Simulation summary

According to r2SCAN meta-GGA, Hg2Cd4SeTe5 in P3m1 has a formation energy per atom of -0.5 eV per atom.
According to WC, tetragonal InO₄P in I4̄ (remark: without LO-TO splitting) has a maximum zone-center phonon frequency (no LO-TO splitting) of 984 1/cm.
According to MACE-MPA-0 (machine-learned potential), tetragonal Pt₅Sn₂ in P4/mmm has a lowest ω_opt(Γ) (< 0 if imaginary) of 55.24 1/cm.
At the SevenNet-0 (machine-learned potential) level, rhombohedral Ni₅Pb in R32 shows a formation energy per atom of 0.2 eV per atom.
At the DFT (PBEsol) level, tetragonal Al₂BLaOs₂ in P4/mmm shows a lowest ω_opt(Γ) (< 0 if imaginary) of 78.36 1/cm.
At the r2SCAN meta-GGA level, brookite TiO2 in Pbca shows a longest center-to-vertex distance in the O coordination polyhedron of 2.064 Å.
According to BEEF-vdW, MnP-type NiSi has a formation energy per atom of -0.4 eV per atom. Experimentally, it has a formation enthalpy of -86.1 kJ/mol (298 K).
At the LDA (VWN) level, cubic perovskite BaO₃Ru in Pm3̄m shows a computed band-gap energy of 0.0 eV.